Simulation summary

Compound; Space group; System; Method; Result
sodium monouranate; #139; -; BLYP; theoretical band gap E_g 2.04 eV
Cd2Sn2As2BiSb; C2; +2.4% uniaxial strain along [100]; HSE06; average volume per atom 32.5 Å³/atom